DFT results

Within rev-vdW-DF2, PO adsorbed on the Mo(110) surface (remark: this method missed its lab check) is found to have a formation energy referenced to gas-phase H2O, PH3 and H2 of -2.48 eV.